When Ru3PtGa4 (space group R-3m) is calculated with HSE06 hybrid DFT (remark: doubtful: it includes the strain energy of another functional's geometry), the ΔH_f is -0.62 eV per atom. We ran SevenNet-l3i5 (machine-learned potential) on SrPdIn (space group Pnma, #62) and found that its ΔH_f is -0.66 eV per atom. We ran BEEF-vdW on HfZrTi6Mn4 (space group I4/mmm) and found that its ΔH_f is -0.16 eV per atom. When SrCd₆Zn₃Ag (space group P6̄m2, #187) is calculated with r2SCAN meta-GGA, the ΔH_f is -0.13 eV per atom. When a sheet of In₃Ga₅Se₄S₄ (space group Pm, #6) (1 layer) is calculated with r2SCAN meta-GGA (remark: doubtful: it includes the strain energy of another functional's geometry), the ΔH_f is -0.70 eV per atom. When CuTaNbSb₃ (space group I2₁2₁2₁, #24) is calculated with HSE06 hybrid DFT (remark: doubtful: it includes the strain energy of another functional's geometry), the ΔH_f is -0.21 eV per atom. We ran PET-OMAD-S (machine-learned potential) on HfTiZnN (space group Cmcm, #63) and found that its ΔH_f is -1.21 eV per atom. We ran DFT (PBEsol) on Hf2ZrNi4Si4 (space group Immm) and found that its ΔH_f is -0.95 eV per atom. We ran SCAN on Ca3SnPb2Hg3O6Cl6 (space group Cm) (remark: doubtful: it includes the strain energy of another functional's geometry) and found that its ΔH_f is -1.72 eV per atom. When Hf₃NbCN₂ (space group I4mm, #107) is calculated with HSE06 hybrid DFT (remark: doubtful: it includes the strain energy of another functional's geometry), the ΔH_f is -1.20 eV per atom. We ran PET-MAD-S 1.6 (machine-learned potential) on SrRu₂GeP (space group I4mm, #107) and found that its ΔH_f is -0.81 eV per atom. We ran HSE06 hybrid DFT on MoWCl6Br2 (space group Imm2) (remark: doubtful: it includes the strain energy of another functional's geometry) and found that its ΔH_f is -0.83 eV per atom. When ScRh₄Ga₃ (space group R3̄m, #166) is calculated with HSE06 hybrid DFT (remark: doubtful: it includes the strain energy of another functional's geometry), the ΔH_f is -1.10 eV per atom. We ran r2SCAN meta-GGA on Cr₂AlC (space group R3m, #160) and found that its ΔH_f is -0.08 eV per atom. When BC₂V₆ (space group R3̄, #148) is calculated with SCAN (remark: doubtful: it includes the strain energy of another functional's geometry), the ΔH_f is -0.46 eV per atom. When CaSn2Bi2 (space group R-3m) is calculated with HSE06 hybrid DFT (remark: doubtful: it includes the strain energy of another functional's geometry), the ΔH_f is -0.29 eV per atom. When MoPt5 (space group Cmmm) is calculated with MACE-MPA-0 (machine-learned potential), the ΔH_f is -0.22 eV per atom. We ran PET-OMat-S (machine-learned potential) on Ba₂Cu₃NiP₈ (space group P4̄m2, #115) and found that its ΔH_f is -0.51 eV per atom. When Ba₂MgS₂I₂ (space group I4/mmm, #139) is calculated with N12, the ΔH_f is -1.69 eV per atom. When TaMo₃W₂Al₂ (space group I4mm, #107) is calculated with RPA@r2SCAN, the ΔH_f is 0.02 eV per atom. We ran MACE-MPA-0 (machine-learned potential) on Zr₅Fe₄Rh (space group P4/mmm, #123) and found that its ΔH_f is -0.31 eV per atom. When Na₄TlI₅ (space group Immm, #71) is calculated with PBEsol+D3 (remark: doubtful: it includes the strain energy of another functional's geometry), the ΔH_f is -1.48 eV per atom. When Ba₆Au₃As₂P (space group Immm, #71) is calculated with r2SCAN meta-GGA, the ΔH_f is -1.12 eV per atom. We ran DFT (PBEsol) on WPd₅Cu₄ (space group P4/mmm, #123) and found that its ΔH_f is -0.09 eV per atom. When YCuMoWO8 (space group P1) is calculated with r2SCAN meta-GGA, the ΔH_f is -2.42 eV per atom. When Ti3IrCo2 (space group P-3m1) is calculated with HSE06 hybrid DFT (remark: doubtful: it includes the strain energy of another functional's geometry), the ΔH_f is -0.77 eV per atom. We ran MACE-MPA-0 (machine-learned potential) on MgCu2SiTeS3 (space group Pmn21) and found that its ΔH_f is -0.56 eV per atom. When Hf₃Zr₃B₃N₂ (space group Cm, #8) is calculated with revTPSS (remark: doubtful: it includes the strain energy of another functional's geometry), the ΔH_f is -1.03 eV per atom. When FeAsTe (space group P21/c) is calculated with mBEEF (remark: doubtful: it includes the strain energy of another functional's geometry), the ΔH_f is -0.27 eV per atom. We ran BEEF-vdW on PtCu4 (space group I4/mmm) (remark: doubtful: it includes the strain energy of another functional's geometry) and found that its ΔH_f is -0.03 eV per atom. We ran rev-vdW-DF2 on LaY6LuSi8 (space group Cm) (remark: doubtful: it includes the strain energy of another functional's geometry) and found that its ΔH_f is -0.81 eV per atom. When Ni₃GeSi₂ (space group P2₁/m, #11) is calculated with r2SCAN meta-GGA, the ΔH_f is -0.31 eV per atom.